First-principles data

Calculations on the reaction MoF5(g) + 5/2 CH3CH(CH3)OH(g) → Mo(s) + 5/2 CH3C(CH3)O(g) + 5 HF(g) with ωB97M-V with measured sublimation enthalpies (remark: this method missed its lab check) yield a heat of reaction at 298 K (ΔH) of 0.91 eV.

With ωB97M-V with measured sublimation enthalpies, we obtain for the reaction 1/2 [RhCl(CO)2]2(g) + 1/6 B2H6(g) → Rh(s) + 1/3 BCl3(g) + 2 CO(g) + 1/2 H2(g) (remark: this method missed its lab check) a heat of reaction at 298 K (ΔH) of 0.04 eV.

Calculations on the reaction Ru(PhEt)(chd)(g) + 2 H2(g) → Ru(s) + C6H6(g) + 4 C2H4(g) (PhEt: ethylbenzene, chd: 1,3-cyclohexadiene) with ωB97M-V with measured sublimation enthalpies (remark: this method missed its lab check) yield a heat of reaction at 298 K (ΔH) of 0.50 eV.

With CCSD(T) with measured sublimation enthalpies, we obtain for the reaction IrCp(CO)2(g) + 2 H2O(g) → Ir(s) + 3/4 CpH(g) + 3/4 CO2(g) + 5/2 CO(g) + 9/4 H2(g) a heat of reaction at 298 K (ΔH) of 2.03 eV.